DFT results

formula & symmetry & case & method & remark & result \\
\hline
Cs$_2$BaZn$_4$Ga$_4$Sb$_8$O$_{32}$ & P$\bar{4}$, No. 81 & - & r2SCAN & with most of the surface rearranged & average surface energy of the equilibrium crystal shape 0.48 J/m²; proportion of the equilibrium particle surface occupied by the dominant facet type 86 %; flatness of the minimum-surface-energy crystal shape 1; elongation of the equilibrium morphology 3.28; sphericity Ψ of the equilibrium particle shape 0.71; E$_{form}$ (5 nm NP) -1.721 eV atom⁻¹ \\
ZnNi12O6(OH)8F6 & C2/m & - & r2SCAN+U & - & average surface energy of the equilibrium crystal shape 0.52 J/m²; proportion of the equilibrium particle surface occupied by the dominant facet type 33 %; flatness of the minimum-surface-energy crystal shape 1.33; sphericity Ψ of the equilibrium particle shape 0.77 \\
Er2RuSn2SiTe & P4/nmm & - & r2SCAN & - & average surface energy of the equilibrium crystal shape 0.63 J/m²; proportion of the equilibrium particle surface occupied by the dominant facet type 57 %; flatness of the minimum-surface-energy crystal shape 2.62; elongation of the equilibrium morphology 1; sphericity Ψ of the equilibrium particle shape 0.77; E$_{form}$ (5 nm NP) -0.727 eV atom⁻¹ \\
WB$_6$O$_{12}$ & R$\bar{3}$, No. 148 & - & r2SCAN & with most of the surface rearranged & average surface energy of the equilibrium crystal shape 0.45 J/m²; proportion of the equilibrium particle surface occupied by the dominant facet type 62 %; flatness of the minimum-surface-energy crystal shape 1.15; elongation of the equilibrium morphology 1; sphericity Ψ of the equilibrium particle shape 0.90; E$_{form}$ (5 nm NP) -2.405 eV atom⁻¹ \\
Zr4N5 & C2/m & - & r2SCAN & - & average surface energy of the equilibrium crystal shape 1.39 J/m²; proportion of the equilibrium particle surface occupied by the dominant facet type 41 %; flatness of the minimum-surface-energy crystal shape 1.03; elongation of the equilibrium morphology 1.09; sphericity Ψ of the equilibrium particle shape 0.87; E$_{form}$ (5 nm NP) -1.686 eV atom⁻¹ \\
YBiS3 & P213 & - & r2SCAN+rVV10 & with most of the surface rearranged & average surface energy of the equilibrium crystal shape 0.67 J/m²; proportion of the equilibrium particle surface occupied by the dominant facet type 44 %; flatness of the minimum-surface-energy crystal shape 1; elongation of the equilibrium morphology 1; sphericity Ψ of the equilibrium particle shape 0.96; E$_{form}$ (5 nm NP) -1.231 eV atom⁻¹ \\
K$_2$S$_3$O$_{10}$ & P$\bar{1}$, No. 2 & - & r2SCAN+rVV10 & - & average surface energy of the equilibrium crystal shape 0.22 J/m²; proportion of the equilibrium particle surface occupied by the dominant facet type 20 %; flatness of the minimum-surface-energy crystal shape 1.31; elongation of the equilibrium morphology 1.16; sphericity Ψ of the equilibrium particle shape 0.89; E$_{form}$ (5 nm NP) -1.645 eV atom⁻¹ \\
Ti$_3$W$_2$Si$_3$C & P6$_3$/mcm, No. 193 & face: (0 0 1) & r2SCAN & - & average surface energy of the equilibrium crystal shape 2.37 J/m²; proportion of the equilibrium particle surface occupied by the dominant facet type 37 %; flatness of the minimum-surface-energy crystal shape 1; elongation of the equilibrium morphology 1.01; sphericity Ψ of the equilibrium particle shape 0.96; E$_{form}$ (5 nm NP) -0.429 eV atom⁻¹ \\
Ta4W18AsP & P4mm & - & r2SCAN & - & average surface energy of the equilibrium crystal shape 1.23 J/m²; proportion of the equilibrium particle surface occupied by the dominant facet type 73 %; flatness of the minimum-surface-energy crystal shape 5.32; elongation of the equilibrium morphology 1; sphericity Ψ of the equilibrium particle shape 0.59; E$_{form}$ (5 nm NP) 0.175 eV atom⁻¹ \\
CsHfSbTe & R3m, No. 160 & - & r2SCAN+rVV10 & - & average surface energy of the equilibrium crystal shape 0.43 J/m²; flatness of the minimum-surface-energy crystal shape 1; elongation of the equilibrium morphology 1.05; E$_{form}$ (5 nm NP) -0.735 eV atom⁻¹ \\
CsN$_{40}$Si$_{16}$Ta$_{14}$W$_{2}$ & Amm2 & - & r2SCAN & - & average surface energy of the equilibrium crystal shape 0.29 J/m²; proportion of the equilibrium particle surface occupied by the dominant facet type 92 %; flatness of the minimum-surface-energy crystal shape 19.01; sphericity Ψ of the equilibrium particle shape 0.29 \\
Ta$_8$SbSe & P4, No. 75 & - & r2SCAN & - & average surface energy of the equilibrium crystal shape 0.63 J/m²; proportion of the equilibrium particle surface occupied by the dominant facet type 78 %; flatness of the minimum-surface-energy crystal shape 6.45; elongation of the equilibrium morphology 1; sphericity Ψ of the equilibrium particle shape 0.54; E$_{form}$ (5 nm NP) 0.002 eV atom⁻¹ \\
Gd2Mo2O7 & Fd-3m & - & r2SCAN & - & average surface energy of the equilibrium crystal shape 1.17 J/m²; flatness of the minimum-surface-energy crystal shape 1; elongation of the equilibrium morphology 1; E$_{form}$ (5 nm NP) -2.727 eV atom⁻¹ \\
CsHf$_8$N$_{10}$ & R$\bar{3}$m, No. 166 & - & r2SCAN+rVV10 & - & average surface energy of the equilibrium crystal shape 0.76 J/m²; proportion of the equilibrium particle surface occupied by the dominant facet type 67 %; flatness of the minimum-surface-energy crystal shape 4.77; elongation of the equilibrium morphology 1; sphericity Ψ of the equilibrium particle shape 0.59; E$_{form}$ (5 nm NP) -1.694 eV atom⁻¹ \\
KRu2S2 & I4/mmm & face: (0 0 1) & r2SCAN & - & average surface energy of the equilibrium crystal shape 0.64 J/m²; proportion of the equilibrium particle surface occupied by the dominant facet type 39 %; flatness of the minimum-surface-energy crystal shape 2; elongation of the equilibrium morphology 1; sphericity Ψ of the equilibrium particle shape 0.87; E$_{form}$ (5 nm NP) -0.574 eV atom⁻¹ \\
BaSi2O5 & Pnma & - & r2SCAN & - & average surface energy of the equilibrium crystal shape 0.87 J/m²; proportion of the equilibrium particle surface occupied by the dominant facet type 51 %; flatness of the minimum-surface-energy crystal shape 1.82; elongation of the equilibrium morphology 1.25; sphericity Ψ of the equilibrium particle shape 0.81; E$_{form}$ (5 nm NP) -3.054 eV atom⁻¹ \\
Na4Mg2Al20O33F2 & R-3m & - & r2SCAN & - & average surface energy of the equilibrium crystal shape 0.58 J/m²; proportion of the equilibrium particle surface occupied by the dominant facet type 68 %; flatness of the minimum-surface-energy crystal shape 4.1; elongation of the equilibrium morphology 1; sphericity Ψ of the equilibrium particle shape 0.64; E$_{form}$ (5 nm NP) -3.111 eV atom⁻¹ \\
MoB$_2$O$_6$ & Pmn2$_1$, No. 31 & - & r2SCAN & - & average surface energy of the equilibrium crystal shape 0.34 J/m²; proportion of the equilibrium particle surface occupied by the dominant facet type 50 %; flatness of the minimum-surface-energy crystal shape 1.85; E$_{form}$ (5 nm NP) -2.252 eV atom⁻¹ \\
HoSc$_7$Se$_2$ & Pma2, No. 28 & - & r2SCAN & - & average surface energy of the equilibrium crystal shape 0.63 J/m²; proportion of the equilibrium particle surface occupied by the dominant facet type 59 %; elongation of the equilibrium morphology 1.08 \\
Ba2Ir9Al9 & P4/nmm & - & r2SCAN+rVV10 & - & average surface energy of the equilibrium crystal shape 0.66 J/m²; proportion of the equilibrium particle surface occupied by the dominant facet type 77 %; flatness of the minimum-surface-energy crystal shape 6.4; sphericity Ψ of the equilibrium particle shape 0.55; E$_{form}$ (5 nm NP) -0.736 eV atom⁻¹ \\
MgTe & P6$_3$/mmc, No. 194 & - & r2SCAN+rVV10 & - & average surface energy of the equilibrium crystal shape 0.57 J/m²; E$_{form}$ (5 nm NP) -0.886 eV atom⁻¹ \\
KNaSr$_2$Ti$_2$Ta$_2$N$_8$ & P4/nmm, No. 129 & - & r2SCAN & - & average surface energy of the equilibrium crystal shape 0.60 J/m²; proportion of the equilibrium particle surface occupied by the dominant facet type 67 %; flatness of the minimum-surface-energy crystal shape 3.81; elongation of the equilibrium morphology 1; sphericity Ψ of the equilibrium particle shape 0.67; E$_{form}$ (5 nm NP) -1.196 eV atom⁻¹ \\
Li$_{12}$SiH$_{16}$ & I$\bar{4}$3m, No. 217 & face: (1 0 0) & r2SCAN & - & average surface energy of the equilibrium crystal shape 0.18 J/m²; proportion of the equilibrium particle surface occupied by the dominant facet type 100 %; flatness of the minimum-surface-energy crystal shape 1; elongation of the equilibrium morphology 1; E$_{form}$ (5 nm NP) -0.289 eV atom⁻¹ \\
CsHf$_{20}$HTe$_8$ & Pm, No. 6 & - & r2SCAN+rVV10 & - & average surface energy of the equilibrium crystal shape 0.41 J/m²; proportion of the equilibrium particle surface occupied by the dominant facet type 78 %; flatness of the minimum-surface-energy crystal shape 6.71; elongation of the equilibrium morphology 1.05; sphericity Ψ of the equilibrium particle shape 0.54; E$_{form}$ (5 nm NP) -0.341 eV atom⁻¹ \\